{"compound": "Pt2Ge3SeTe4", "space_group": "#44", "method": "HSE06", "formation energy [eV/atom]": -0.09}
{"compound": "Ti-Ir-Ag-Al compound TiIrAgAl6", "space_group": "#99", "method": "LDA", "remark": "doubtful: it includes the strain energy of another functional's geometry", "formation energy [eV/atom]": -0.17}
{"compound": "In2Ga2As3Sb", "space_group": "#38", "method": "r2SCAN", "formation energy [eV/atom]": -0.33}
{"compound": "Mo-Ir compound MoIr", "space_group": "#123", "method": "SevenNet-l3i5 (machine-learned potential)", "formation energy [eV/atom]": -0.27}
{"compound": "Sr-Au-In-Sn compound SrAu2InSn", "space_group": "#44", "method": "PBEsol+D3", "remark": "doubtful: it includes the strain energy of another functional's geometry", "formation energy [eV/atom]": -0.51}
{"compound": "BeCd4S5", "space_group": "I-4m2", "method": "r2SCAN", "formation energy [eV/atom]": -0.84}
{"compound": "Cu2MnGeSe4", "space_group": "I-42m", "method": "SCAN", "remark": "doubtful: it includes the strain energy of another functional's geometry", "formation energy [eV/atom]": -0.42}
{"compound": "Na2TlPS4", "space_group": "#121", "method": "r2SCAN", "formation energy [eV/atom]": -0.88}